hydrogen-terminated germanium (111) with one Ge-H bond per top-layer atom, etch step (*Ge)GeBr3 + H2O(g) → *GeH + GeBr3(OH)(g) (H2O breaking the last Ge-Ge back bond), 1.25 nm² surface cell by HSE06-D3(BJ)//r²SCAN+rVV10 with a ωB97M-V cluster correction (remark: not checked against measurements) => adsorption energy before reaction (negative if bound) -0.23 eV, reaction energy (from the separated reactants to the separated products) 0.95 eV, reaction energy (from the separated reactants to the adsorbed products, before desorption) 0.48 eV, desorption energy of the gaseous product 0.47 eV